First-principles data

- BaSeF in C2/m: r²SCAN, for the best-conducting or the mean polarisation photon energy at which transitions between bands give an ε2 of 1 for the best-conducting or the mean polarisation 0.46 eV, energy of the lowest plasmon for the best-conducting or the mean polarisation 2.20 eV
- tetragonal HgZnSnTe4 in I-4, temperature: 600, bands: hse06, carriers: electrons, doping: 19: perturbation theory (r²SCAN) electronic permittivity, as AMSET was given it 10.4
- Ca2V2O7 in P-1: r²SCAN net moment 0.0 μB/atom
- orthorhombic NaMg5CdInO8 in Immm: a learned potential, harmonic, on a structure that the potential relaxed and DFT didn't lowest optical phonon at Γ (negative if imaginary) by a learned potential 128 cm⁻¹, highest phonon at Γ without the LO shift by a learned potential 621 cm⁻¹, lowest phonon among the waves that double the cell (negative if imaginary) by a learned potential 105 cm⁻¹, most imaginary phonon (negative, or 0 if there is none) by a learned potential 0 cm⁻¹, top of the phonon spectrum by a learned potential 700 cm⁻¹, mean phonon frequency by a learned potential 343 cm⁻¹